First-principles data

- amorphous InGaZnO4 quenched at 270 K/ps, Zn atom (bonded to 5 O at 1.99 to 2.21 Å), pristine, quenched model 2: r2SCAN with semicore states (remark: such values missed their lab check; a learned potential made the glass) ⁶⁷Zn C_Q -19.7 MHz